Calculated properties

According to PET-OMat-S (machine-learned potential), the (001) surface of Ni2Cu3 in Immm (12.7 Å film) has a surface energy per unit area of 2.42 J/m².

According to r2SCAN, a B1 YN(001) slab (film 17.2 angstroms in thickness) has a surface energy per unit area of 1.14 J/m².

According to PBE, the (11-20) surface of AlBN2 in P3m1 (4.3 Å film) (remark: doubtful: it includes the strain energy of another functional's geometry) has a surface energy per unit area of 1.37 J/m².

According to PBE+D3(BJ), a ZnSnN₂(100) slab in #29 (film 14.8 angstroms in thickness) (remark: doubtful: it includes the strain energy of another functional's geometry) has a surface energy per unit area of 1.44 J/m².

According to r2SCAN, a Ni₃Te₂(001) slab in #11 (film 15.2 angstroms in thickness) has a surface energy per unit area of 0.70 J/m².

At the PBEsol level, a CoNiGeSi(010) slab in #26 (film 17.8 angstroms in thickness) (remark: doubtful: it includes the strain energy of another functional's geometry) shows a surface energy per unit area of 2.17 J/m².

At the PBEsol level, the (001) surface of Co2Si in Pnma (7.0 Å film) shows a surface energy per unit area of 2.63 J/m².

According to PET-OMAD-S+D3(BJ) (machine-learned potential), a zincblende GaN(110) slab (film 4.8 angstroms in thickness) has a surface energy per unit area of 2.35 J/m².

According to PET-OMAD-S (machine-learned potential), a Sb₃In₂(101̄1) slab in #164 (film 7.1 angstroms in thickness) has a surface energy per unit area of 0.38 J/m².

According to SevenNet-0 (machine-learned potential), an alpha-NaHg(001) slab (film 8.0 angstroms in thickness) (remark: doubtful) has a surface energy per unit area of 0.20 J/m².

According to PBEsol, a VBGe₂(112̄0) slab in #156 (film 5.4 angstroms in thickness) has a surface energy per unit area of 0.79 J/m².

According to PET-OMAD-S (machine-learned potential), the (100) surface of In4AlP5 in I-4 (9.3 Å film) has a surface energy per unit area of 0.96 J/m².

According to PET-OMat-S (machine-learned potential), a NiSiAs(110) slab in #216 (film 3.9 angstroms in thickness) has a surface energy per unit area of 0.67 J/m².

At the LDA level, an ordered Hf₀.₅Zr₀.₅NiSn(112̄0) slab in #160 (film 8.5 angstroms in thickness) shows a surface energy per unit area of 2.25 J/m².

At the PBE level, the (110) surface of Mg2Si in Fm-3m (4.5 Å film) (remark: doubtful: it includes the strain energy of another functional's geometry) shows a surface energy per unit area of 0.74 J/m².

According to PBEsol, a NaCl-type InP(110) slab (film 7.8 angstroms in thickness) (remark: doubtful: it includes the strain energy of another functional's geometry) has a surface energy per unit area of 0.70 J/m². When InP (F-43m) is measured, the surface energy is 0.86 J/m² (single crystal, (110) face, indentation bend fracture).

At the PBEsol level, a TiCrC₂(112̄0) slab in #166 (film 4.4 angstroms in thickness) (remark: doubtful) shows a surface energy per unit area of 3.24 J/m².

According to PBEsol, an In₂NP(112̄0) slab in #156 (film 9.7 angstroms in thickness) (remark: doubtful: it includes the strain energy of another functional's geometry) has a surface energy per unit area of 0.45 J/m².

At the vdW-DF-cx level, a Cu₃Sn(0001) slab in #194 (film 6.4 angstroms in thickness) (remark: doubtful: it includes the strain energy of another functional's geometry) shows a surface energy per unit area of 1.44 J/m².

According to SevenNet-0 (machine-learned potential), a GaBSb₂(112̄0) slab in #160 (film 8.0 angstroms in thickness) has a surface energy per unit area of 0.24 J/m².

At the EAM (force field) level, a PdAu(112̄0) slab in #166 (film 5.6 angstroms in thickness) shows a surface energy per unit area of 1.42 J/m².

According to PBEsol, an ordered In₀.₈Ga₀.₂As(100) slab in #44 (film 8.6 angstroms in thickness) (remark: doubtful: it includes the strain energy of another functional's geometry) has a surface energy per unit area of 0.59 J/m².

At the LDA level, a ferroelectric orthorhombic ZrO₂(100) slab (film 7.9 angstroms in thickness) (remark: doubtful: it includes the strain energy of another functional's geometry) shows a surface energy per unit area of 1.64 J/m². In the lab, ZrO2 (monoclinic, P21/c) shows a mean surface energy of 1.9 J/m² (surface enthalpy, derived from calorimetric data).

According to PBEsol, an AuCu₄Al₅(010) slab in #8 (film 6.2 angstroms in thickness) has a surface energy per unit area of 1.36 J/m².

At the PET-OMat-S (machine-learned potential) level, the (101) surface of CuAl2-type Ta2Ni in I4/mcm (7.7 Å film) shows a surface energy per unit area of 2.64 J/m².

At the PET-MAD-S 1.6 (machine-learned potential) level, a ZrSiC₂(112̄0) slab in #160 (film 4.9 angstroms in thickness) shows a surface energy per unit area of 1.54 J/m².

According to PBEsol, a CoNiSi₄(101̄0) slab in #166 (film 4.4 angstroms in thickness) has a surface energy per unit area of 1.97 J/m².

According to PBEsol+D3(BJ), a CaBi₂(001) slab in #63 (film 4.5 angstroms in thickness) (remark: doubtful: it includes the strain energy of another functional's geometry) has a surface energy per unit area of 0.89 J/m².

According to LDA, a L10 NiFe(110) slab (film 8.7 angstroms in thickness) has a surface energy per unit area of 3.35 J/m².

At the PBEsol level, the (111) surface of Cu in Fm-3m (10.3 Å film) shows a surface energy per unit area of 1.62 J/m². As measured, Cu (Fm-3m) has a mean surface energy of 1.65 J/m².

According to PW91, an InGa₂N₃(100) slab in #36 (film 15.0 angstroms in thickness) (remark: doubtful: it includes the strain energy of another functional's geometry) has a surface energy per unit area of 1.59 J/m².

According to PET-OMat-S (machine-learned potential), a Hf₂CN(112̄0) slab in #166 (film 8.0 angstroms in thickness) has a surface energy per unit area of 2.93 J/m².